Computed values

| crystal | symmetry | case | functional | remark | maximum spin magnetic moment on a single atom [μB] |
|---|---|---|---|---|---|
| Cs6Na3Ir3OCl17 | P1 | - | LDA | - | 0.520 |
| powellite (CaMoO4) | - | Zn incorporated on the Mo sublattice, site fraction 1/4 | r²SCAN | doubtful | 0.723 |